At the HSE06 on r2SCAN+rVV10 geometries level, a freestanding (-111)-oriented monoclinic ZrO2 (P21/c) thin film with a thickness of 4 cation layers (zero adsorbate coverage) (remark: not checked against measurements; the k-mesh can miss a band edge) shows an electron affinity (from the bulk band edge, mean of both faces) of 2.63 eV.
At the r2SCAN+rVV10 level, a free-standing (112) film of 6 cation layers cut from anatase (I41/amd) TiO2 (with 1 × (O replaced by 2 Cl) on each face per 29 Å² cell) (remark: not checked against measurements; the k-mesh can miss a band edge) shows an electron affinity (from the bulk band edge, mean of both faces) of 6.28 eV.